DFT results

GGA-PBE predicts that macedonite (lead titanate) (+0.8% uniaxial strain along [110]) has a hole mass (harmonic mean over directions) of 0.486 m_e. GFN1-xTB (tight binding) gives Mo4S3Se4Te in Cm (-1.6% uniaxial strain along [010]) a hole mass (harmonic mean over directions) of 2.176 m_e. GLLB-SC predicts that KAuBrI in R3m (at 1.5 GPa) (remark: doubtful) has a hole mass (harmonic mean over directions) of 0.246 m_e. SCAN gives Cu2PbO2 (copper lead oxide) in C2/c (-0.75% biaxial strain in the (010) plane) (remark: doubtful) a hole mass (harmonic mean over directions) of 1.630 m_e. rev-vdW-DF2 gives SnGe3Se4 in Pm a hole mass (harmonic mean over directions) of 0.387 m_e. GGA-PBEsol predicts that PbCaTi2O6 (lead calcium titanium oxide) in Pmm2 (remark: doubtful) has a hole mass (harmonic mean over directions) of 1.385 m_e. mBJ gives Sr3HfZr2O9 (strontium hafnium zirconium oxide) in P4/mmm (remark: doubtful) a hole mass (harmonic mean over directions) of 1.528 m_e. RPBE gives MgZn6O7 in Cm (+0.5% biaxial strain in the (001) plane) a hole mass (harmonic mean over directions) of 0.595 m_e.